{"compound": "non-crystalline In–Ga–Zn oxide with [In]:[Ga]:[Zn] = 1:3:6", "system": "Ga atom (bonded to 4 O at 1.80 to 1.87 Å) (the highest in coupling of 4 such), non-defective cell, melt-quench realization 3", "method": "HSE06 on r2SCAN geometries", "remark": "such values missed their lab check; a learned potential made the glass", "⁷¹Ga NMR quadrupolar coupling parameter C_Q [MHz]": 20.0}
{"compound": "thermal ALD of TiSi2 on Si-terminated C54-TiSi2(111) from Ti(N(CH3)2)2Cl2, then SiH4", "system": "doses: 10 Pa for 2 s then 100 Pa for 10 s, with 5 s purges", "method": "a mean-field microkinetic model on rev-vdW-DF2 (worse than guessing on published processes)", "remark": "this model missed its lab check; growth from the precursor alone may be false; the model has no sink for the precursor's carbon, so any that stays limits growth; some by-products' volatility is assumed; saturation is unsure, as dense layers rebuild the surface; no growth of TiSi2, with solid SiC favoured; that may be false, as this functional puts deposition too far uphill; the precursor alone deposits more if its residues can form a compound", "net growth per cycle (GPC) of Si at 300 °C [atoms/nm²]": 0.011, "net growth per cycle (GPC) of Ti at 300 °C [atoms/nm²]": 0.0056, "net growth per cycle (GPC) of Si at 400 °C [atoms/nm²]": 0.073, "net growth per cycle (GPC) of Ti at 400 °C [atoms/nm²]": 0.037}